First-principles data

formula; symmetry; functional; mean Bader effective charge QB of Ti [e]; mean Bader effective charge QB of Ta [e]; mean Bader effective charge QB of C [e]
Ti4TaC5; I4/m; r²SCAN; 1.79; 2.09; -1.85